DFT results

r2SCAN+rVV10 gives PbTe2 (Pnnm, orthorhombic) a density of 6.68 g/cm³, an energy above competing phases of 108 meV/atom and a cohesive energy of 2.92 eV/atom.